WC predicts that LiC (space group P6$_{3}$/mmc, hexagonal) (remark: doubtful: it includes the strain energy of another functional's geometry) has an energy relative to the Immm structure of 2069 meV/atom.